Calculated properties

tetragonal Rh2MoTi3(110) surface in P4/mmm, 8.8 Å film | DFT-LDA (remark: doubtful: it includes the strain energy of another functional's geometry) | surface energy per unit area 2.58 J m-2
monoclinic Ge2SnTe4(110) surface in C2/m, 7.7 Å film | r²SCAN+SOC (remark: doubtful: it includes the strain energy of another functional's geometry) | surface energy per unit area 0.21 J m-2